tetragonal HfRh2Pt [P4/mmm], lattice fixed to that of HfRh2Ni by r2SCAN → lowest optical phonon at the zone centre (negative if imaginary) 144.3 cm⁻¹
trigonal ordered TaTe1.5Se0.5 [P-3m1] by r2SCAN → density of states within about 0.4 eV of the Fermi level 0.510 states/eV per atom